{"compound": "L12 Ni3Ga", "method": "CHGNet 0.3.0 (machine-learned potential)", "volume [Å³ per atom]": 11.4}